Computed values

| Formula | Symmetry | System | Theory | Result |
|---|---|---|---|---|
| LaPtInGa$_2$ intermetallic | P4/nmm, No. 129 | (100) slab, slab thickness = 6.6 Å | PBEsol | E$_{vac}$ − E$_F$ 4.0 eV |
| tantalum vanadium germanide TaVGe | Pnma, No. 62 | vanadium-site Zr, doped with 25% zirconium | r2SCAN | DOS near E$_F$ (about ±0.4 eV) 0.377 states/eV per atom |